With PET-OMat-S (machine-learned potential), we obtain for Si3Ge5 (Pmm2) a mean atomic volume of 22.4 Å³/atom. Calculations on tetragonal SnTiPbBaO6 (I-4m2, #119) with PBE0 yield a calculated E_g of 4.97 eV. With GGA-PBEsol, we obtain for cubic aluminum nitride (Fm-3m, #225) a G_H of 228.4 GPa, a VRH-averaged elastic modulus E of 531.6 GPa, a C11 of 455.7 GPa, a C12 of 167.2 GPa and a C44 of 310.9 GPa. Measurements on AlN (P63mc) find a shear modulus of 131 GPa (ceramic, average over several tests, plate impact tests) and a Young's modulus of 308 GPa (298 K). With GGA-PBEsol, we obtain for rhombohedral AlScGaInSe6 (R3, #146) a mean atomic volume of 22.7 Å³/atom. Calculations on A15 V3Si (Pm-3n) with LDA (VWN) yield a density of states N(E) averaged over approximately E_F ± 0.2 eV of 1.536 states/eV per atom. With GGA-PBEsol, we obtain for tetragonal CrRb3Br6 (I4/mmm, #139) (under an applied pressure of 8 GPa) a lattice parameter along the a axis of 7.377 Å, a c-axis length of 11.04 Å, a ρ_calc of 4.355 g/cm3, a mean nearest-neighbor separation of 2.574 Å, a minimum first-shell coordination distance d_min of Rb of 3.009 Å and a largest Rb–ligand distance in the first coordination shell of 3.087 Å. Calculations on hexagonal AlMo3C2 (P63/mmc, #194) ((0001) in-plane biaxial strain of -2.4%) with GGA-PBEsol (remark: doubtful) yield an energy relative to the unstrained structure of 16.50 meV/atom. With GGA-PBE, we obtain for hexagonal indium nitride (P-6m2, #187) an energy relative to zinc blende of 563.5 meV/atom. Calculations on tetragonal Nb3Zr2C2N3 (I4mm, #107) ((100) in-plane biaxial strain of +3%) with r²SCAN yield a calculated E_g of 0.00 eV. With PET-OMAD-S (machine-learned potential), we obtain for monoclinic ordered InP0.125As0.875 (Pm, #6) a mean atomic volume of 27.9 Å³/atom. With GGA-PBE, we obtain for CaNi2GaSi (I4mm) a ρ_calc of 5.183 g/cm3, a mean nearest-neighbor separation of 2.479 Å, a lattice parameter along the a axis of 4.062 Å, a c-axis length of 9.913 Å and a mean distance between the calcium site and the 22 closest atoms of 3.383 Å. Calculations on monoclinic TiTaV2C4 (C2/m, #12) with PET-OMat-S (machine-learned potential) yield a wavenumber of the lowest-lying optical phonon at the Brillouin zone centre (negative if imaginary) of 145.7 cm-1.